Sr$_{2}$IrGa$_{3}$ (P6$_{3}$/mmc) by r²SCAN → CIE L* 76, CIELAB red-green coordinate a* -3, CIE b* 3, chroma in the CIE L*a*b* colour space 4